Simulation summary

[SCAN] Al2ScInN4 [P2/m]: calculated min. direct gap = 2.342 eV
[LDA] InTe (indium monotelluride), nanosheet, lattice fixed to that of InSe: calculated min. direct gap = 1.969 eV
[LDA] ottemannite tin sesquisulfide, sheared by +2.25% between the [010] and [001] axes: calculated min. direct gap = 0.493 eV
[PBEsol] Zn3SeTe2 [P3m1], -2% (0001) biaxial strain: calculated min. direct gap = 0.566 eV